1. F-terminated amorphous SiO2 (4.1 F nm⁻²), reaction MoCl5 → MoCl4* + Cl*, cell footprint 1.45 nm²: r²SCAN+rVV10 (remark: one patch of a glass that a learned potential made; the slab has a lower form) Cl-Si distance at the transition state (a bond that the reaction forms) 2.33 Å, Si-O distance at the transition state (a bond that the reaction breaks) 2.26 Å, lower bound on the transition state's imaginary frequency 162 cm-1